## L12 MnPt₃
Meep, on r²SCAN results
wire-grid polarisation extinction ratio for 248 nm light: 20.1 dB
WGP transmittance at 248 nm: 48 %